* LuNaS2 (R-3m, #166): optB86b-vdW computed band gap 2.21 eV
* KSbSe2 (P-1, #2): MS2 (remark: it relaxed far from the starting structure) computed band gap 1.38 eV